At the r²SCAN level, an In atom (bonded to 6 O; 3.98 Å from the defect) at interstitial H (charge +1; as a hydroxyl; nearest metals Zn at 2.3 Å, In at 2.7 Å, In at 2.7 Å, In at 2.8 Å and Zn at 3.0 Å) in amorphous InGaZnO4 (cooled at 3 K/ps) (remark: such values missed their lab check, which had only other elements; a learned potential made the glass) shows a quadrupole coupling C_Q of ¹¹⁵In of 182 MHz and a field-gradient asymmetry η of 0.50.